Computed values

formula & space group & case & method & remark & lowest resonant phonon-scattering frequency, sharp or broad, from the scattering phase shifts [THz] \\
\hline
diamond cubic Si & Fd-3m & Cu on Si's site, charge -1 & r²SCAN + T-matrix & not checked against measurements; rough, as its electronic state depends on the k-points; sensitive to a small gap between the defect's levels & 2.5 \\
zinc-blende BP & F-43m & Ga on B's site, neutral & r²SCAN + T-matrix & not checked against measurements & 4.9 \\
3C-SiC & F4̄3m & silicon-site molybdenum (Mo_Si), neutral defect with 2 unpaired electrons & r²SCAN + T-matrix & not checked against measurements; leaves out scattering by the defect's spin or reorientation & 4.5 \\
wurtzite AlN & P63mc & W on Al's site, charge +1, 2 unpaired electrons & HSE06 (partly with r²SCAN force constants) + T-matrix & not checked against measurements; the defect's scattering is probably a little low; a charged defect's resonance can depend on the cell's size; leaves out scattering by the defect's spin or reorientation & 2.4 \\
wurtzite BeO & - & oxygen-site boron (B_O), q = -3 & r²SCAN + T-matrix & not checked against measurements; the defect's scattering is probably a little low; a charged defect's resonance can depend on the cell's size & 6.1 \\